First-principles data

crystal  system  method  remark  charge-state transition level (1+/1-) under the CBM [eV]  charge-state transition level (1+/1-) referenced to the VBM [eV]
single N-for-O substitution in a low-density model of amorphous InGaZnO4 at 5.53 g/cm³  at an O site originally bonded to Ga at 1.88 Å, Zn at 1.99 Å, Ga at 2.02 Å, In at 2.31 Å  DD-PBE0  a learned potential made the glass; not checked against measurements, and a related check on crystals missed; one site in one model  1.23  2.39